DFT results

DFT-PBE run on monoclinic AsGd2LiO6 (P21/c, no. 14) finished: ρ = 7.20 g cm⁻³, formation energy with respect to competing phases = 48 meV/atom, cohesive energy per atom = 5.63 eV per atom
r2SCAN+rVV10 run on LiTi2Cl6 (P-1) finished: ρ = 2.71 g cm⁻³, formation energy with respect to competing phases = 34 meV/atom, cohesive energy per atom = 4.12 eV per atom
DFT-r2SCAN run on orthorhombic Ca3La3Sb4 (Amm2, no. 38) finished: ρ = 5.25 g cm⁻³, cohesive energy per atom = 4.05 eV per atom, total density of states (TDOS) at EF = 0.499 per eV per atom
DFT-r2SCAN run on cubic Cs2I6LiRh (Fm-3m, no. 225) finished: ρ = 4.95 g cm⁻³, formation energy with respect to competing phases = 63 meV/atom, cohesive energy per atom = 2.67 eV per atom